Computed values

With r2SCAN+rVV10 with HSE06 band edges, we obtain for CdGeAs2(101) (I-42d) with an AgInSe2(101) (I-42d) overlayer, lattice match 2 (remark: this method missed its lab check) a VBO (AgInSe2 relative to CdGeAs2) of -0.39 eV and a CBO (AgInSe2 relative to CdGeAs2) of 0.04 eV.